1. nickel zirconium germanide (Ni2ZrGe2) [I4/mmm], (100) surface, slab thickness = 3.8 Å: HSE06 (remark: doubtful: it includes the strain energy of another functional's geometry) surface energy 1.78 J/m²
2. Sc3MnNi2 intermetallic [P4/mmm], (110) surface, slab thickness = 6.6 Å: MACE-MPA-0 (machine-learned potential) surface energy 1.22 J/m²
3. magnesium oxide (MgO2) [Pa-3], (110) surface, slab thickness = 3.4 Å: PET-MAD-S 1.6 (machine-learned potential) surface energy 1.56 J/m²
4. LaScPd2Ga2 [P-3m1], (10-10) surface, 3.8 Å film: mBEEF (remark: doubtful: it includes the strain energy of another functional's geometry) surface energy 1.47 J/m²
5. TaNb2Mo3 intermetallic [P4/mmm], (110) surface, slab thickness = 6.8 Å: SevenNet-0 (machine-learned potential) surface energy 2.67 J/m²
6. IrRh8 intermetallic [I4/mmm], (001) surface, slab thickness = 7.6 Å: r²SCAN+D3(BJ)+SOC (remark: doubtful: it includes the strain energy of another functional's geometry) surface energy 3.28 J/m²
7. RuCo2Al intermetallic [Fm-3m], (110) surface, slab thickness = 8.2 Å: HSE06 (remark: doubtful: it includes the strain energy of another functional's geometry) surface energy 2.34 J/m²
8. Ba2CdP2 [Cmc21], (100) surface, 6.7 Å film: PBEsol surface energy 0.88 J/m²
9. titanium palladium nitride (Ti2PdN) [R-3m], (11-20) surface, slab thickness = 8.8 Å: r2SCAN surface energy 2.12 J/m²
10. RaF2 [Fm-3m], (110) surface, 9.0 Å film: r2SCAN surface energy 0.44 J/m²
11. Au2Cu13 intermetallic [P-1], (001) surface, slab thickness = 11.0 Å: r2SCAN surface energy 1.61 J/m²
12. Cu2Ni3Sn2 intermetallic [Cm], (010) surface, slab thickness = 5.8 Å: PBEsol surface energy 1.25 J/m²
13. TaNbMoMn [P4mm], (110) surface, 8.8 Å film: PET-OMat-S (machine-learned potential) surface energy 2.49 J/m²
14. AuAg3 [C2/m], (010) surface, 8.6 Å film: EAM (force field) surface energy 1.11 J/m²
15. In2PSb [C2], (100) surface, slab thickness = 17.5 Å: PET-OMat-S+D3(BJ) (machine-learned potential) surface energy 0.61 J/m²
16. hafnium palladium germanide (Hf2PdGe2) [P4/mbm], (100) surface, slab thickness = 13.1 Å: PET-MAD-S 1.6 (machine-learned potential) surface energy 1.92 J/m²